Formula; Symmetry; System; Functional; Remark; CBM effective mass [m0]
SSeZr; P3m1; free-standing 2D crystal, 5L; PBE+D3(BJ); -; 0.43
SnGe3Si4C8; R3m; -; AM05; -; 0.33
O₄SiSn; C222₁; -; vdW-DF2; -; 0.53
Mg4Zn3O7; C2/m; -; DFT (PBE); -; 0.27
Cl₂I₂Tl₂Zn; P2₁; -; AM05; -; 0.63
α-GeSe; Pnma; sheet, 1 layer; SCAN; doubtful; 0.18
InO₆Y₃; Pc; -; DFT (PBEsol); -; 0.44
Hf₂S₃Se₄Sn₂Te; P1; -; DFT (PBE); -; 0.61